crystal & space group & system & theory & remark & result \\
\hline
Cu(111) (clean surface) & - & ordered monolayer of the carboxylic acid C12H22O2 (R-COOH → RCOO* + ½ H2, R = undec-10-enyl), 1-molecule cell, 3.64 molecules/nm² & optB88-vdW on rev-vdW-DF2 geometries & not checked against measurements & energy of reaction per attached molecule starting from the unfunctionalised substrate and the gas (negative if downhill) -1.86 eV \\
In-Ga-Zn oxide (amorphous, 2:1:3 metal atomic ratio) & - & Zn atom (bonded to 5 O at 1.94 to 2.25 Å), defect-free, melt-quenched sample 2 & LAK on r²SCAN geometries & such values missed their lab check; a learned potential made the glass & C_Q (e²qQ/h) of ⁶⁷Zn -25.9 MHz \\
Ni at the Σ3 (112)[1-10] symmetric tilt grain boundary (coherent twin) in bcc Mo & - & 1.37 solute atoms per nm² & GGA-PBEsol & the same calculation in r2SCAN missed its lab check & impurity segregation energy at its preferred segregation site, relative to its preferred site in bulk molybdenum (negative if bound) -0.41 eV \\
gas-phase fragmentation of the SiCl₃(OH)⁻ anion to SiCl₃⁻ and neutral OH & - & - & ωB97M-V//ωB97X-D3(BJ) & not checked against measurements & dissociation energy (T = 0 K) 2.94 eV \\
gaseous TaCl5(PH3)⁺ & - & doublet, in loosely held pieces, cation of: pentachloro(phosphine)tantalum & ωB97X-D3(BJ) & DFT may falsely share the charge between the ion's pieces & Hirshfeld charge on Ta 0.64 e; least positive Hirshfeld partial charge among the chlorine atoms -0.07 e; most positive stockholder (Hirshfeld) charge of any Cl atom -0.01 e; Hirshfeld spin density on Ta 0.02; minimum Hirshfeld atomic spin population ρ_s(Cl) 0.01; highest chlorine atomic spin population (Hirshfeld) 0.27 \\
the reaction CH3C(C)C(C)CH* + O* → CH2C(C)C(C)CH* + OH* on Ru(10-11) & - & - & optB88-vdW//rev-vdW-DF2 & not checked against measurements & ΔE of reaction with adsorbates at infinite separation 0.40 eV \\
a free-standing (101) film of 6 cation layers cut from polar orthorhombic (Pca21) Hf0.5Zr0.5O2 & - & polar axis c, Hf and Zr in alternate planes, with 1 × (OH⁻ added on the positive face and H⁺ added on the negative face) per 37 Å² cell & one-shot HSE06 on r²SCAN+rVV10 orbitals and geometries & not checked against measurements & surface formation energy (mean of both faces, relative to the crystal and free H2O at 0 K) 1.2 J/m2; formation energy relative to monoclinic P21/c bulk and gas-phase H₂O at 0 K 525.2 meV per cation; relative energy of the parent bulk polymorph, referenced to bulk monoclinic P21/c 66.1 meV per cation; formation energy per pair of surface charges from the clean film and H₂O (negative when energetically favoured) -2.331 eV \\
fluorite-type nickel disilicide & - & iron atom occupying a nickel lattice site & r²SCAN & not checked against measurements & Ω_rel -5.2 Å3; formation energy sensitivity to equibiaxial tensile strain in the (001) plane, ∂E_form/∂ε 32 meV/%; strain derivative of the defect formation energy under uniaxial tension along [100] 10 meV/% \\
gallium antimonide (GaSb) & F4̄3m & full 60° dislocation, Burgers vector 1/2⟨110⟩, line along ⟨110⟩, glide plane (111), core structure: Ga core: glide set, with a 5/7 ring and a single period; Sb core: glide set, with a 5/7 ring and its core atoms paired along the line, dipole array with cores 21 Å apart & r²SCAN & not checked against measurements & min. bond angle (Sb core) 73 °; largest bond angle in the Sb core 156 °; minimum relative change in atomic Voronoi volume at the Sb core, relative to bulk -7.0 %; maximum Voronoi volumetric strain of an atom at the Sb core, relative to bulk 15.1 % \\
sinoite (disilicon dinitride oxide) & - & carbon atom occupying a nitrogen lattice site neighboring the oxygen vacancy, charge +2, spin 1/2, about C1 symmetry, nucleus: C with 3 Si at 1.80 to 1.81 Å, part of the defect and with the most spin & r²SCAN on HSE06 geometries & - & N↑ − N↓ in the atom's Voronoi cell 0.789 electrons \\
reaction Mo(NH2)Cp2* → MoCp2* + NH2* on Mo/N-terminated β-Mo2N(001) & - & - & harmonic transition-state theory on optB88-vdW//rev-vdW-DF2 & the same calculation in rev-vdW-DF2 missed its lab check on barriers & log10(k_f/s⁻¹) at 200 °C 8.4; log10(k_f/s⁻¹) at 300 °C 9.2; log10(k_f/s⁻¹) at 400 °C 9.8; log10 of the reverse rate constant in s⁻¹ at 300 °C, per site at unit coverages 6.7 \\
isolated neutral Co–Ta atom pair & - & lowest state found, impact parameter b = 0, vs. E_cm & scalar-relativistic ωB97M-V & not checked against measurements; lacks spin-orbit coupling, which matters here & distance of closest approach r_0 at E = 1 eV 1.710 Å; distance of closest approach r_0 at E = 3 eV 1.596 Å; distance of closest approach r_0 at E = 10 eV 1.437 Å; distance of closest approach r_0 at E = 30 eV 1.260 Å; distance of closest approach r_0 at E = 100 eV 1.043 Å \\
perovskite-type SrTiO₃ in which barium replaces 3 of the strontium atoms in 4 formula units & - & lowest arrangement found, (110) film at -2% biaxial strain, space group Pmm2 & HSE06 on r²SCAN+rVV10 geometries & not checked against measurements; for one orientation of the dopants & calculated bandgap energy 3.5 eV \\
decomposition of adsorbed CCO to adsorbed CO and adsorbed atomic carbon on the Rh(211) surface & - & - & harmonic transition-state theory on RPBE//rev-vdW-DF2 & - & log10(k_f/s⁻¹) at 200 °C 8.8; log10(k_f/s⁻¹) at 300 °C 9.6; log10(k_f/s⁻¹) at 400 °C 10.2; log10 of the reverse rate constant in s⁻¹ at 300 °C, per site at unit coverages 0.4 \\
wurtzite aluminum nitride & - & aluminum vacancy neighboring hydrogen in an interstitial position, charge 0, spin 1, about Cs symmetry, nucleus: Al with 4 N at 1.87 to 1.89 Å, 1.87 Å from the atom with the most spin, mean of 2 alike, the lower in isotropic coupling's size of 2 such & HSE & - & aluminum-27 nuclear quadrupole coupling eQV_zz/h 2.61 MHz; asymmetry parameter of the electric-field-gradient (EFG) tensor 0.86; N↑ − N↓ in the atom's Voronoi cell -0.002 electrons; integrated s spin density inside the atomic PAW sphere -0.003 electrons; p-orbital spin population in the atom's PAW sphere -0.005 electrons; atomic d spin population ρ_d (PAW sphere) 0.004 electrons \\
gas-phase dissociation GaMe2(Me-amd) → GaMe(Me-amd) + CH3 & - & Me-amd: N,N'-dimethylacetamidinato & PBE0-D3(BJ)//ωB97X-D3(BJ) & not checked against measurements & BDE(0 K) 3.21 eV \\
silicon carbide (SiC) & F4̄3m & Pb substituting for Si at the (110) antiphase boundary, after a lateral shift from the ideal structure, charge state 0 & PBEsol on r²SCAN geometries & not checked against measurements; the reference site may not be converged & ΔE_seg (site adjacent to the fault plane, nearest position, negative = segregation favored) -0.329 eV; E_seg at the most stable site near the fault, negative for binding -0.312 eV \\
sapphire (alumina) & - & carbon atom occupying an aluminum lattice site, neutral, off-center C, 1 unpaired electron, defect concentration 1×10²⁰ cm⁻³ & PBEsol (partly with r²SCAN force constants) + T-matrix and Boltzmann transport & the same calculation in r2SCAN missed its lab check; leaves out scattering by the defect's spin or reorientation & average phonon-defect scattering rate at 2 THz due to the mass difference only 0.024 ns⁻¹; average phonon-defect scattering rate at 3 THz due to the mass difference only 0.12 ns⁻¹; average phonon-defect scattering rate at 4 THz due to the mass difference only 0.40 ns⁻¹; average phonon-defect scattering rate at 6 THz due to the mass difference only 2.5 ns⁻¹; average phonon-defect scattering rate at 8 THz due to the mass difference only 12 ns⁻¹; average phonon-defect scattering rate at 12 THz due to the mass difference only 20 ns⁻¹ \\
the aqueous cleavage of the Si-O bond of SiF-O at a corner of the cube Si8O12, whose other corners bear H (a cluster model of SiO2) by H3PO4 & - & 3 further explicit waters, etchant at 1 mol/L, associative path & r²SCAN-D4/SMD//B3LYP-D4 & this method missed its lab check; the change with temperature is unreliable & log10(k_Eyring/s⁻¹) per bond at 80 °C with 1 mol/L etchant 1.3; log10(k_Eyring/s⁻¹) per bond at 160 °C with 1 mol/L etchant 1.3 \\
gas-phase dissociation Me-amd → CH3NCNCH3 + CH3 & - & parent molecule: the neutral radical of the N,N'-dimethylacetamidinato ligand & PBE0-D3(BJ)//ωB97X-D3(BJ) & not checked against measurements & BDE(0 K) 1.20 eV \\
interstitial H near the interface of Si4O5N2 on Si(001) & - & 0.1 Å into the Si from interface 1, bonded to 1 N at charge +1, bonded to 1 Si at charge -1 & HSE & one site in one model; this method missed its lab check & effective electron correlation energy, U_eff, of the defect in charge state 0 -0.60 eV \\
gas-phase DEA channel Hf(GeH₃)Cl₃ + e⁻ → HfCl₃⁻ + GeH₃ & - & - & PBE0-D3(BJ)//ωB97X-D3(BJ) & not checked against measurements & reaction threshold energy from thermochemistry at 0 K 1.42 eV \\
Ca and Sn co-doped wurtzite AlN (12.5% and 12.5% of cation sites, respectively) & - & zero stress, one Al₃₆Ca₆Sn₆N₄₈ special quasirandom structure (SQS) & r²SCAN & - & longitudinal sound velocity v_33^D 8.97 km s⁻¹ \\
gaseous MnCp2 & - & name: bis(cyclopentadienyl)manganese & r²SCAN-D4//ωB97X-D3(BJ) & not checked against measurements; a ground state's spin is unsure & vertical electron affinity 0.40 eV \\
diamond cubic Si & Fd-3m & B on Si's site next to N on Si's site, charge -1, spin 1/2, about C3v symmetry, nucleus: Si with 4 Si at 2.36 to 2.38 Å, 3.78 Å from the atom with the most spin, mean of 6 alike & PBEsol on HSE06 geometries & sensitive to the k-mesh & N↑ − N↓ in the atom's Voronoi cell 0.011 electrons \\
monoclinic HfO2 & P21/c & Au on Hf's site, charge +2, spin 1/2, about C1 symmetry, nucleus: Hf with 7 O at 2.02 to 2.24 Å, 2.15 Å from the atom with the most spin & HSE & the isotropic part lacks core polarization & ¹⁷⁷Hf principal hyperfine coupling constant (smallest in magnitude) -16.9 MHz; ¹⁷⁷Hf A-tensor eigenvalue of intermediate magnitude -18.1 MHz; principal component of A(¹⁷⁷Hf) with the largest absolute value -19.4 MHz \\
single O-for-Co substitution in the surface plane of CoSi₂(110) with mixed Co/Si termination & - & optimized geometry has O off its nominal site & r²SCAN+rVV10 on rescaled rev-vdW-DF2 geometries & the same calculation in rev-vdW-DF2 missed its lab check on pure metals & substitutional incorporation energy of O from H₂O gas, with H₂ released and the displaced Co placed in ferromagnetic solid Co 0.04 eV; impurity segregation energy, E(this site) − E(same site type 3.8 Å deep) -1.76 eV \\
SiH₂N(C(CH₃)(NCH₃))(CH₃)* on NiSi(111) (Ni/Si termination) & - & - & optB88-vdW//rev-vdW-DF2 & the same calculation in rev-vdW-DF2 missed its lab check & ΔE_form (ref. CH₄(g), NH₃(g), SiH₄(g), H₂(g)) 1.70 eV \\
the reaction CH2C(O)CHCO* → CHC(O)CHCO* + H* on Co(0001) & - & - & harmonic transition-state theory on optB88-vdW//rev-vdW-DF2 & the same calculation in rev-vdW-DF2 missed its lab check on barriers & log10(k_f/s⁻¹) at 200 °C 5.5; log10(k_f/s⁻¹) at 300 °C 6.9; log10(k_f/s⁻¹) at 400 °C 7.9; log10 of the reverse rate constant in s⁻¹ at 300 °C, per site at unit coverages 9.1 \\
a-Si₃N₄ with 4.3 NH₂/nm² and 4.3 NH/nm² & - & reaction RuCpEt(CO)2 → Ru(C5H5)Et(CO)* + CO (RuCpEt(CO)2 = dicarbonyl(cyclopentadienyl)(ethyl)ruthenium) at a full inhibitor layer of acetic acid (bound by AcOH + NH2* → C2H3O2* + NH3; 4.3 per nm²), lateral cell area: 1.16 nm² & rev-vdW-DF2//r²SCAN+rVV10 & not checked against measurements; its edge-sharing tetrahedra may be unusually reactive; one patch of a glass that a learned potential made; the slab has a lower form & E(adsorbed products) − E(separated reactants) 2.41 eV; reaction energy between isolated reactants and isolated products 2.44 eV \\
a-InGaZnO₄ obtained at a quenching rate of 270 K ps⁻¹ & - & O atom (bonded to 1 In and 3 Zn at 2.01 to 2.19 Å), defect-free, melt-quenched sample 5 & LAK on r²SCAN geometries & such values missed their lab check; a learned potential made the glass & nuclear quadrupole coupling constant C_Q of ¹⁷O -2.13 MHz \\
amorphous In-Ga-Zn oxide (In:Ga:Zn = 1:3:6) & - & H atom (neighbours Ga at 1.60 Å (which has 3 O), Zn at 1.78 Å (3 O); nearest O at 2.52 and 2.63 Å) at an O vacancy holding two H (charge +2; as one H on metal and a hydroxyl; the missing O was bonded to 1 Ga and 3 Zn; nearest metals Ga at 1.7 Å, Zn at 2.0 Å, Zn at 2.1 Å, Zn at 2.4 Å and Ga at 3.3 Å) & LAK on r²SCAN geometries & such values missed their lab check, which had only other elements; a learned potential made the glass; includes a lasting rearrangement of the glass & ²H quadrupolar coupling constant (C_Q) 0.082 MHz; EFG tensor asymmetry 0.26 \\